DFT results

Cu(111) (clean surface), methoxo(methyl)bis(methylcyclopentadienyl)hafnium adsorbed on a full inhibitor layer of acetylacetone (enol) (bound by Hacac → C5H7O2* + ½ H2; 2.7 per nm²), cell footprint 1.48 nm²
functional: r2SCAN+rVV10
remark: the inhibitors move aside, over an unknown barrier
nearest-neighbor distance from the molecule's Hf to inhibitor H: 3.07 angstrom
Hf height of the precursor above the pristine layer's top heavy atom: 3.4 angstrom
net Bader charge of the adsorbed molecule: 0.00 e

W(110) (clean surface), HfCl4 adsorbed on a full inhibitor layer of diethyl disulfide (bound by Et2S2 → 2 C2H5S*; 2.7 per nm²), cell footprint 1.48 nm²
functional: r2SCAN+rVV10
nearest-neighbor distance from the molecule's Hf to inhibitor H: 3.07 angstrom
Hf height of the precursor above the pristine layer's top heavy atom: 2.5 angstrom
net Bader charge of the adsorbed molecule: -0.07 e

amorphous HfO2 with 6.7 OH/nm², methoxo(methyl)bis(methylcyclopentadienyl)hafnium adsorbed on a full inhibitor layer of butanethiol (bound by BuSH + OH* → C4H9S* + H2O; 3.3 per nm²), cell footprint 1.19 nm²
functional: r2SCAN+rVV10
remark: one patch of a glass that a learned potential made
nearest-neighbor distance from the molecule's Hf to inhibitor H: 3.17 angstrom
Hf height of the precursor above the pristine layer's top heavy atom: 0.8 angstrom
net Bader charge of the adsorbed molecule: 0.01 e

OH-covered Cu2O(100) (5.6 bridging OH per nm²), a model for native Cu oxide, tetrakis(dimethylamido)hafnium adsorbed on a full inhibitor layer of acetylacetone (enol) (bound by Hacac + OH* → C5H7O2* + H2O; 2.8 per nm²), cell footprint 1.43 nm²
functional: r2SCAN+rVV10
nearest-neighbor distance from the molecule's Hf to inhibitor H: 3.39 angstrom
Hf height of the precursor above the pristine layer's top heavy atom: 3.2 angstrom
net Bader charge of the adsorbed molecule: 0.02 e